First-principles data

| Formula | Symmetry | Functional | Result | experimental value |
|---|---|---|---|---|
| D022 hafnium trialuminide | I4/mmm | r2SCAN | modulus of rigidity (G) 94 GPa; elastic modulus (E) 221 GPa | - |
| HfZr2 | P6/mmm | r2SCAN | calculated Eg 0.0 eV | HfZr2 (phase not stated): band gap = 0 eV (a metal, no gap) |
| Y2Te3 (yttrium(III) telluride) | Fddd | r2SCAN, on the structure from HSE06 | ε∞ (r2SCAN) 8.00 | - |
| Mo3VFeMgO14 | P1 | r2SCAN+U, with HSE06's ε∞ | highest Γ-point phonon frequency including LO–TO splitting 1041 cm-1 | - |
| Y2SeS2 | Pnma | HSE06 with spin-orbit coupling | HSE06 band gap including spin–orbit coupling 1.22 eV; E_inv (HSE06, negative for inverted bands) 2.18 eV; topologically nontrivial band gap calculated with HSE06 0.00 eV | - |
| Ag3Ge5P6 | I-43m | r2SCAN | net magnetization 0.0 μ_B/atom | - |
| (01-12) La2SeS2 surface | P-3m1 | r2SCAN | specific surface energy 0.6 J m-2 | - |
| Zr2Ni6Cu | C2/m | anisotropic Eliashberg theory in r2SCAN | anisotropic Migdal–Eliashberg critical temperature Tc (r²SCAN, SOC-corrected where applicable) 0.0 K | - |
| CaMnF6 | R-3 | r2SCAN+U, from the elastic constants | polycrystalline P-wave velocity VP 3.53 km/s; vt (polycrystal) 2.38 km/s; Debye temperature θD calculated from elastic constants 279 K | - |
| InNiF6 | P-1 | r2SCAN | ρ 4.86 g/cm3; formation energy ΔEcp relative to the most competing phases 32 meV/atom; E_coh 3.86 eV atom⁻¹ | - |
| GaSnBi | Pnma | r2SCAN+rVV10, from the optical spectrum | plasma frequency of the conduction electrons 6.19 eV | - |
| Al3Ag5 | C2/m | r2SCAN | ΔHf 0.0 eV atom⁻¹ | - |